First-principles data

When Ru substituting for Ag in delafossite AgAlO2 (R-3m) (1 in 7) is calculated with MS0 (remark: doubtful: differences from other cells or methods may come from unequal k-meshes, smearings or other settings), the largest spin moment on one atom is 2.234 μB.

When a neutral vacancy on the Zr sublattice (VZr) (15-fold site) in Zr₃AlS (Cmcm) (30-atom cell) is calculated with HSE, the density of states within about 0.4 eV of the Fermi level is 0.514 states/eV per atom.

We ran DSH on ordered Ba₀.₅Sr₀.₅In₂O₄ (Pm) and found that its median energy of the optical transitions is 11.26 eV.

When a (100) film of YZnSn₂ (about 9 Å thick, with Si for the outermost Sn) is calculated with GGA-PBEsol, the work function is 3.94 eV.